Compound	Symmetry	System	Method	Remark	Result
GeSiN$_{2}$O	P1	P1 order with 64% unlike pairs	DFT-PBE	-	calculated band gap 3.83 eV
NaLiFe$_{2}$F$_{6}$	Amm2	-	DFT-PBEsol	-	energy of formation -2.27 eV/atom
WMoSe$_{2}$Te$_{2}$	P$\bar{6}$m2	-1% uniaxial strain along [11-20]	DFT (LDA)	-	calculated band gap 0.59 eV
Pb2TiSnO6	Pmm2	+1.5% biaxial strain in the (001) plane	SevenNet-l3i5 (machine-learned potential)	-	volume 13.9 Å³/atom
KTi2CP	P4mm, #99	-	PET-OMAD-S (machine-learned potential)	-	volume 21.5 Å³/atom
Ba$_{2}$ZrTiO$_{6}$	Fm$\bar{3}$m	-	DFT-r2SCAN	-	lattice constant a 8.196 Å; density 6.151 g/cm³; mean distance to the nearest neighbour 2.183 Å; shortest distance from Zr to its first shell of neighbours 2.108 Å; longest distance from Zr to its first shell of neighbours 2.108 Å
Ti$_{2}$CoCuSn$_{2}$	P3m1	-	PET-OMat-S (machine-learned potential)	without LO-TO splitting	top optical phonon 240 cm-1
Hf$_{2}$CN	C2/m	on the lattice of Nb2CN	vdW-DF-cx	-	density of states within about 0.2 eV of the Fermi level 0.213 states/eV per atom
TaNbW2As8	Cm	-2% biaxial strain in the (100) plane	DFT-r2SCAN	-	longest distance from As to its first shell of neighbours 2.968 Å; strain normal to the (100) plane 1.348 %
TiMoRu2	P4/mmm	-	PET-MAD-S 1.6 (machine-learned potential)	-	elastic constant C44 81.40 GPa; Poisson's ratio (Hill average) 0.334; longitudinal speed of sound in a polycrystal 5.426 km/s; transverse speed of sound in a polycrystal 2.711 km/s; elastic Debye temperature 370.5 K
GaAlBi$_{2}$	P$\bar{4}$m2	+1.5% shear strain between [100] and [001]	DFT-PBE	without LO-TO splitting	top optical phonon 273 cm-1
titanium dioxide	P3$_{2}$21	-0.8% biaxial strain in the (0001) plane	Buckingham (force field)	-	energy relative to the unstrained cell 0.310 meV/atom; mean in-plane stress, positive in tension -0.297 GPa
Hf$_{2}$ZrSSe$_{5}$	P3m1	+1.6% biaxial strain in the (0001) plane	GW (G0W0@PBE)	-	calculated band gap 1.08 eV
rhombohedral BTO	R3m	-4.5% uniaxial strain along [0001], other dimensions held	DFT-PBEsol	-	energy relative to the unstrained cell 23.88 meV/atom; uniaxial stress, positive in tension -14.13 GPa
K$_{2}$AuGaCl$_{6}$	Fm$\bar{3}$m	-	HSE03	-	calculated band gap 0.19 eV
LuPtSn$_{2}$	P4/mmm	-	PET-OMat-S (machine-learned potential)	-	elastic constant C44 36.47 GPa; Poisson's ratio (Hill average) 0.363; longitudinal speed of sound in a polycrystal 3.416 km/s; transverse speed of sound in a polycrystal 1.583 km/s; elastic Debye temperature 190.7 K